Computed values

Within PET-MAD, by classical dynamics, FeB-type TiSi (Pnma) (element: Si, temperature: 1400, vacancies: 2) (remark: an upper limit) is found to have a log10 of Si's tracer diffusion coefficient (or its upper limit) at 1400 K with 2% of its sites empty, in dynamics under a universal potential of -8.34 cm²/s.